Computed values

Within GGA-PBEsol, Hf1 O6 Pb2 Ti1 (P4mm) is found to have a hole mass (harmonic mean over directions) of 0.512 m_e and an energy relative to the P4/mmm structure of -33.54 meV/atom.
Within SCAN, K3TaO8 (I-42m) (-1.6% biaxial strain in the (001) plane) (remark: doubtful) is found to have a hole mass (harmonic mean over directions) of 3.703 m_e.
O2 Pb1 Se1 Zr1 (P4/mmm) (at 3 gigapascals) was studied in GGA-PBEsol, where its hole mass (harmonic mean over directions) equals 0.165 m_e.
Measurements on ZnS (phase not stated) find a hole mass of 0.58 m_e (300 K, zincblende and wurtzite not distinguished). Within DFT-LDA, 8H-ZnS is found to have a hole mass (harmonic mean over directions) of 0.375 m_e.